Simulation summary

crystal	space group	method	remark	result
V4SiAs4	P4/mcc	r²SCAN+rVV10	-	volume per atom 15.9 Å³/atom
Ni<sub>5</sub>SnO<sub>4</sub>(BO<sub>3</sub>)<sub>2</sub>	No. 14	r²SCAN+U	-	net spin moment 0.00 μB/atom
HfIr<sub>12</sub>In<sub>3</sub>B<sub>2</sub>	No. 115	r2SCAN	-	volume per atom 14.6 Å³/atom
KAuTe	No. 194	optB86b-vdW	-	enthalpy of formation -0.66 eV atom⁻¹
TiRuTeO<sub>7</sub>	No. 18	r²SCAN+rVV10	-	volumetric mass density 5.98 g/cc; energy relative to competing phases 25 meV atom⁻¹; E<sub>coh</sub> 5.17 eV atom⁻¹; DOS at the Fermi level 0.17 per eV per atom
Ba2SrFeN3	R-3	r2SCAN	-	maximum atomic magnetic moment μ<sub>max</sub> 1.59 Bohr magnetons; saturation magnetization 0.00 T; energetic preference for ferromagnetism over the lowest-lying alternative ordering -36 meV per magnetic atom
ordered Rb<sub>0.5</sub>Li<sub>0.5</sub>Cl	No. 152	r2SCAN	-	volumetric mass density 2.30 g/cc; energy relative to competing phases 10 meV atom⁻¹; E<sub>coh</sub> 3.38 eV atom⁻¹
SrNb<sub>2</sub>O<sub>5</sub>	No. 10	r2SCAN	-	enthalpy of formation -3.00 eV atom⁻¹
Zr<sub>18</sub>Nb<sub>5</sub>Mo<sub>3</sub>Co<sub>2</sub>	No. 187	r2SCAN	-	enthalpy of formation -0.06 eV atom⁻¹
Ba2LaPaO6	Fm-3m	the RPA on the volume (on r²SCAN's orbitals)	-	V<sub>0</sub> (RPA) 18.53 Å³/atom
Mn2VTe5	Cc	r²SCAN+rVV10	the magnetic order is undecided	net spin moment 0.38 μB/atom
RhOSe	No. 45	r²SCAN+rVV10	-	volume per atom 14.4 Å³/atom